Simulation summary

Within r2SCAN+rVV10, Sn$_{3}$O$_{4}$ (tritin tetroxide) (Pbcn, orthorhombic) is found to have a compression modulus of 43 GPa.
Sc5Ti4N7 (C2/m) was studied in r2SCAN meta-GGA, where its compression modulus equals 191 GPa.
In2SeS (R3m) was studied in r2SCAN+rVV10, where its compression modulus equals 30 GPa.
Within r2SCAN meta-GGA, Na2TiTaAl4 (P4/mmm) is found to have a compression modulus of 62 GPa.
Ga$_{3}$Zn$_{3}$O$_{8}$ (R$\bar{3}$m, rhombohedral) was studied in r2SCAN meta-GGA, where its compression modulus equals 187 GPa.
Within r2SCAN meta-GGA, Ca9Ir (P-3m1) is found to have a compression modulus of 19 GPa.
Within r2SCAN+rVV10, AlGe$_{2}$Se$_{6}$ (C222, orthorhombic) is found to have a compression modulus of 27 GPa.
Within r2SCAN meta-GGA, Y4HfN5 (P-3m1) is found to have a compression modulus of 188 GPa.
Within r2SCAN+rVV10, Zr$_{3}$HfO (Pm$\bar{3}$m, cubic) is found to have a compression modulus of 138 GPa.
Within r2SCAN meta-GGA, In$_{2}$HgCu$_{2}$S$_{5}$ (Cm, monoclinic) is found to have a compression modulus of 69 GPa.
Cd$_{4}$La$_{2}$K$_{3}$As$_{3}$Se$_{4}$ (P$\bar{3}$m1, trigonal) was studied in r2SCAN meta-GGA, where its compression modulus equals 36 GPa.
Within r2SCAN meta-GGA, BeThSiO5 (P21/c) is found to have a compression modulus of 165 GPa.
Within r2SCAN meta-GGA, Pt$_{6}$Cs$_{3}$Ge$_{4}$Si$_{2}$ (Fmmm, orthorhombic) is found to have a compression modulus of 35 GPa.
AlTi36N40 (P4) was studied in r2SCAN meta-GGA, where its compression modulus equals 277 GPa.
Within r2SCAN+rVV10, Zn2Mo3O8 (P63mc) is found to have a compression modulus of 198 GPa.
BeGeAs2 (P41212) was studied in r2SCAN meta-GGA, where its compression modulus equals 69 GPa.
Within r2SCAN+U, YNiO3 (R-3) is found to have a compression modulus of 183 GPa.
Hf$_{5}$BN$_{3}$ (P3m1, trigonal) was studied in GGA-PBEsol, where its compression modulus equals 218 GPa.
Within GGA-PBEsol, Nb$_{4}$CN$_{2}$ (I4/mmm, tetragonal) is found to have a compression modulus of 286 GPa.
SnSr$_{3}$I$_{2}$ (Immm, orthorhombic) was studied in r2SCAN+rVV10, where its compression modulus equals 23 GPa.
VAlBeO$_{4}$ (Pnma, orthorhombic) was studied in r2SCAN meta-GGA, where its compression modulus equals 221 GPa.
Within r2SCAN meta-GGA, Sr$_{10}$As$_{2}$Se$_{7}$ (P2$_{1}$/c, monoclinic) is found to have a compression modulus of 41 GPa.
Within r2SCAN meta-GGA, Zr (zirconium) (Cmcm, orthorhombic) is found to have a compression modulus of 96 GPa. Measurements on Zr (hcp, P63/mmc) find a bulk modulus of 95.3 GPa (298 K, self-consistent average of single-crystal elastic constants).
Within r2SCAN meta-GGA, Ge$_{2}$Si (I4/mmm, tetragonal) is found to have a compression modulus of 73 GPa.